Calculated properties

Cd3Se2Te (P3m1, No. 156)
functional: r²SCAN0
cell volume per atom: 31 Å^3/atom

La-Pt-In compound LaPtIn3 (I4mm, No. 107), ε_biax = +1% in the (001) plane
functional: r²SCAN
remark: without LO-TO splitting
maximum zone-center phonon frequency (no LO-TO splitting): 189 cm⁻¹

HgIO6Y (P312, No. 149), at the lattice parameters of AcHgO6I
functional: MS1
calculated Eg^dir: 1.437 eV

Ni-Cu-Ag compound NiCuAg2 (C2/m, No. 12)
functional: LDA
density of states within about 0.4 eV of the Fermi energy: 0.691 states/eV per atom
largest on-site spin moment: 0.000 μ_B

AuBr (gold bromide) (I41/amd, No. 141), at the lattice parameters of AuCl
functional: r²SCAN
hole effective mass (harmonic mean over directions): 0.310 m_e

CoVO3 (cobalt vanadium oxide) (Cmcm, No. 63)
functional: PBEsol+U
largest on-site spin moment: 2.761 μ_B

Zn3Si (zinc silicide) (Pmm2, No. 25)
functional: r²SCAN
cell volume per atom: 15 Å^3/atom

Mg-Ru-In-Ga compound Mg2RuInGa2 (C2/m, No. 12)
functional: SevenNet-0 (machine-learned potential)
heat of formation: -0.2 eV/atom

Ge8Si3Sn (Pmm2, No. 25)
functional: HSEsol
calculated Eg: 0.6 eV

CaYPd4Zn2 (P-6m2)
functional: MACE-MPA-0 (machine-learned potential)
heat of formation: -0.7 eV/atom

Hf-Mg compound Hf3Mg2 (R-3m, No. 166)
functional: PBEsol
lowest ω_opt(Γ) (< 0 if imaginary): 81.28 cm⁻¹

Ge2HfO8Pb (Pmmm, No. 47)
functional: r²SCAN+rVV10
me*: 0.23 m_e